Computed values

r²SCAN gives Ta on Zr's site next to interstitial H in monoclinic ZrO2 (space group P21/c) (in its lowest form at each charge) (remark: not checked against measurements) a lowest principal value of the force dipole tensor at defect charge q = 0 (positive when it dilates the crystal) of -6.1 eV, an intermediate eigenvalue of the elastic dipole tensor in charge state 0 (positive for lattice expansion) of -2.2 eV and a largest principal value of the elastic dipole tensor in charge state 0 (positive for lattice expansion) of -1.4 eV.
HSE predicts that scandium at the yttrium position in cubic Y2O3 (space group Ia-3, No. 206) (charge-state-specific ground-state geometry) (remark: the supercell may bias an open shell's anisotropy; not checked against measurements) has an algebraically smallest eigenvalue of P_ij, the elastic dipole tensor, in the +1 charge state with E_F at the valence-band edge (positive if the crystal expands) of -7.5 eV, an intermediate principal value of the elastic dipole tensor (positive = expansive) for charge state +1, Fermi level at the VBM of -5.7 eV and a highest elastic dipole principal value for the defect with charge +1, Fermi level at the top of the valence band (expansion positive) of -3.2 eV.
HSE gives the lutetium–niobium complex (Lu_Hf–Nb_Hf) in monoclinic HfO2 (charge-state-specific ground-state geometry) (remark: the supercell may bias an open shell's anisotropy; not checked against measurements) an algebraically smallest eigenvalue of P_ij, the elastic dipole tensor, in the -1 charge state with E_F at the valence-band edge (positive if the crystal expands) of 2.0 eV, an intermediate principal value of the elastic dipole tensor (positive = expansive) for charge state -1, Fermi level at the VBM of 3.7 eV and a highest elastic dipole principal value for the defect with charge -1, Fermi level at the top of the valence band (expansion positive) of 7.6 eV.
r²SCAN predicts that the hafnium–hafnium complex (Hf_Si–Hf_Si) in α-quartz SiO2 (space group P3_221, No. 154) (charge-state-specific ground-state geometry) (remark: the pair may not be bound; not checked against measurements) has a lowest principal value of the force dipole tensor at defect charge q = 0 (positive when it dilates the crystal) of 6.2 eV, an intermediate eigenvalue of the elastic dipole tensor in charge state 0 (positive for lattice expansion) of 6.3 eV and a largest principal value of the elastic dipole tensor in charge state 0 (positive for lattice expansion) of 15.7 eV.
HSE predicts that the silicon–hydrogen complex (Si_Ga–H_i) in ZB GaAs (charge-state-specific ground-state geometry) (remark: the pair may not be bound) has an algebraically smallest eigenvalue of P_ij, the elastic dipole tensor, in the +2 charge state with E_F at the valence-band edge (positive if the crystal expands) of 3.8 eV, an intermediate principal value of the elastic dipole tensor (positive = expansive) for charge state +2, Fermi level at the VBM of 4.0 eV and a highest elastic dipole principal value for the defect with charge +2, Fermi level at the top of the valence band (expansion positive) of 8.1 eV.
r²SCAN gives the palladium–hydrogen complex (Pd_Si–H_i) in diamond cubic Si (charge-state-specific ground-state geometry) (remark: the spin is unsure) an algebraically smallest eigenvalue of P_ij, the elastic dipole tensor, in the -1 charge state with E_F at the valence-band edge (positive if the crystal expands) of -10.0 eV, an intermediate principal value of the elastic dipole tensor (positive = expansive) for charge state -1, Fermi level at the VBM of 3.5 eV and a highest elastic dipole principal value for the defect with charge -1, Fermi level at the top of the valence band (expansion positive) of 7.2 eV.
r²SCAN predicts that the titanium–hydrogen complex (Ti_Si–H_i) in 4H-SiC (charge-state-specific ground-state geometry) (remark: not checked against measurements) has an algebraically smallest eigenvalue of P_ij, the elastic dipole tensor, in the +1 charge state with E_F at the valence-band edge (positive if the crystal expands) of 6.1 eV, an intermediate principal value of the elastic dipole tensor (positive = expansive) for charge state +1, Fermi level at the VBM of 17.4 eV and a highest elastic dipole principal value for the defect with charge +1, Fermi level at the top of the valence band (expansion positive) of 17.8 eV.
HSE predicts that the arsenic–beryllium complex (As_N–Be_Ga) in wurtzite GaN (charge-state-specific ground-state geometry) (remark: not checked against measurements) has a lowest principal value of the force dipole tensor at defect charge q = 0 (positive when it dilates the crystal) of 9.1 eV, an intermediate eigenvalue of the elastic dipole tensor in charge state 0 (positive for lattice expansion) of 10.7 eV and a largest principal value of the elastic dipole tensor in charge state 0 (positive for lattice expansion) of 12.1 eV.
r²SCAN gives Ag on Zn's site next to Na on Zn's site in wurtzite ZnO (space group P63mc) (in its lowest form at each charge) (remark: a doubtful electronic state; not checked against measurements) a lowest principal value of the force dipole tensor at defect charge q = 0 (positive when it dilates the crystal) of 7.7 eV, an intermediate eigenvalue of the elastic dipole tensor in charge state 0 (positive for lattice expansion) of 8.8 eV and a largest principal value of the elastic dipole tensor in charge state 0 (positive for lattice expansion) of 11.8 eV.
HSE gives an interstitial iridium atom in sapphire (Al2O3) (charge-state-specific ground-state geometry) (remark: not checked against measurements) an algebraically smallest eigenvalue of P_ij, the elastic dipole tensor, in the +1 charge state with E_F at the valence-band edge (positive if the crystal expands) of 19.4 eV, an intermediate principal value of the elastic dipole tensor (positive = expansive) for charge state +1, Fermi level at the VBM of 25.6 eV and a highest elastic dipole principal value for the defect with charge +1, Fermi level at the top of the valence band (expansion positive) of 51.0 eV.
r²SCAN predicts that the aluminum–phosphorus complex (Al_Si–P_Si) in hafnon (HfSiO4) (charge-state-specific ground-state geometry) (remark: not checked against measurements) has a lowest principal value of the force dipole tensor at defect charge q = 0 (positive when it dilates the crystal) of 3.5 eV, an intermediate eigenvalue of the elastic dipole tensor in charge state 0 (positive for lattice expansion) of 3.6 eV and a largest principal value of the elastic dipole tensor in charge state 0 (positive for lattice expansion) of 6.1 eV.
r²SCAN predicts that the aluminum–tantalum complex (Al_Hf–Ta_Hf) in HfZrO4 (space group Pc, No. 7) (chemically ordered alloy, most stable configuration at every charge state) (remark: not checked against measurements) has a lowest principal value of the force dipole tensor at defect charge q = 0 (positive when it dilates the crystal) of -13.0 eV, an intermediate eigenvalue of the elastic dipole tensor in charge state 0 (positive for lattice expansion) of -10.9 eV and a largest principal value of the elastic dipole tensor in charge state 0 (positive for lattice expansion) of -0.6 eV.
DD-r2SCAN gives Ca on La's site next to a vacancy of O in rhombohedral LaAlO3 (space group R-3c) (in its lowest form at each charge) (remark: rough, as the host's stress is far from linear; the pair may not be bound; not checked against measurements) an algebraically smallest eigenvalue of P_ij, the elastic dipole tensor, in the -1 charge state with E_F at the valence-band edge (positive if the crystal expands) of -7.8 eV, an intermediate principal value of the elastic dipole tensor (positive = expansive) for charge state -1, Fermi level at the VBM of -2.6 eV and a highest elastic dipole principal value for the defect with charge -1, Fermi level at the top of the valence band (expansion positive) of -2.1 eV.
r²SCAN predicts that Hf on Al's site next to Y on Al's site in wurtzite AlN (space group P63mc) (in its lowest form at each charge) (remark: not checked against measurements) has a lowest principal value of the force dipole tensor at defect charge q = 0 (positive when it dilates the crystal) of 25.9 eV, an intermediate eigenvalue of the elastic dipole tensor in charge state 0 (positive for lattice expansion) of 30.2 eV and a largest principal value of the elastic dipole tensor in charge state 0 (positive for lattice expansion) of 32.2 eV.